Calculated properties

[GGA-PBEsol] NaSbSeTe(11-20) slab (R3m), film 8.4 angstroms in thickness: mean distance to the nearest neighbour = 2.734 Å, distance between the film's outermost nuclei = 6.532 Å, shortest distance between two atoms = 2.590 Å
[PBE+D3(BJ)] aurivilliusite (Hg2OI): energy of formation = -0.4 eV per atom
[GGA-PBE] NiRhAs(100) slab (P4/nmm), film 8.9 angstroms in thickness (remark: doubtful: it includes the strain energy of another functional's geometry): surface energy = 1.4 J/m²
[GGA-PBE] TaVC2 (R-3m), substitutional Ti on the Ta site, on 1 of 7 sublattice sites: substitution energy = -0.8 eV
[GGA-PBE] ZnMnF4 (Cmmm), neutral Mn vacancy, 24-atom supercell: mean outward shift of the defect site's first shell of neighbours = 0.154 Å, largest shift of a host atom = 0.284 Å
[GGA-PBE] GeSiN2O (P21), (001) surface, 19.2 Å film: electron affinity = 3.7 eV
[RPBE] CaFCl (P63/mmc), neutral Ca vacancy, relative to the pure elements, supercell of 24 atoms (remark: doubtful: it includes the strain energy of another functional's geometry): defect formation energy = 10.5 eV
[MACE-MPA-0 (machine-learned potential)] AlBN2 (R3m): energy of formation = -1.0 eV per atom
[MACE-MPA-0 (machine-learned potential)] TiGe2O6 (C2): elastic Debye temperature = 318.4 K
[GGA-PBE] gallium bismuthide, (110) thin film, about 13 Å thick, with arsenic in place of the outermost bismuth (remark: doubtful): density of states within about 0.2 eV of the Fermi level = 0.065 states/eV per atom
[WC] CuInSSe (P3m1) (remark: doubtful: it includes the strain energy of another functional's geometry): energy of formation = -0.3 eV per atom
[GGA-PBE] In (I4/mmm): density of states within about 0.4 eV of the Fermi level = 0.465 states/eV per atom
[PBE+D3(BJ)] In5P3As2(100) slab (I-4m2), film 6.3 angstroms in thickness: ionization potential = 5.1 eV
[SCAN] rutile MoO2 (P42/mnm): density of states within about 0.4 eV of the Fermi level = 0.228 states/eV per atom, spin polarisation near the Fermi level = 98.07 %, largest spin moment on one atom = 1.907 μB
[optB86b-vdW] Pt2Mo-type Ni2V(110) slab, film 10.2 angstroms in thickness: work function = 5.1 eV
[GGA-PBE] nickel monoaluminide, (11-20) thin film, thickness ≈ 8 Å, indexed as {110} in the underlying cubic cell: work function = 4.3 eV
[HSE] GaIn2P2Sb (P3m1): theoretical band gap = 0.0 eV
[GGA-PBEsol] SiHfO4(100) slab (P4/nbm), film 5.0 angstroms in thickness: ionization potential = 7.5 eV
[PET-OMAD-S (machine-learned potential)] InGa2P3 (Imm2), (010) surface, 5.9 Å film: surface energy = 0.9 J/m²
[LDA] Si2GeSn (R3m), Bi substituting for Sn, 1 in 7: density of states within about 0.4 eV of the Fermi level = 0.189 states/eV per atom
[PW91] chalcopyrite CuGaSe2 (I-42d), (110) surface, 7.9 Å film: electron affinity = 3.8 eV [expt.: CuGaSe2 (I-42d): electron affinity 4 eV]
[PET-MAD-S 1.6 (machine-learned potential)] WTa(100) slab (Cmmm), film 11.2 angstroms in thickness: surface energy = 3.5 J/m²
[PBE+D4] wurtzite gallium(III) arsenide(11-20) slab, film 8.0 angstroms in thickness: ionization potential = 5.0 eV [expt.: GaAs (F-43m): ionisation energy 5.56 eV]
[PET-OMat-S (machine-learned potential)] InTiAs2 (P3m1), (11-20) surface, 8.4 Å film: surface energy = 0.2 J/m²